Within HSE06 on r²SCAN geometries, an O atom (bonded to 2 In and 2 Zn; 2.69 Å from the defect) at an O vacancy (charge +2; the missing O was bonded to 1 In and 2 Ga; nearest metals Ga at 1.9 Å, Ga at 2.2 Å, In at 2.3 Å, Zn at 2.8 Å and Zn at 2.9 Å) in amorphous InGaZnO4 (remark: such values missed their lab check; a learned potential made the glass) is found to have a quadrupole coupling C_Q of ¹⁷O of -3.13 MHz.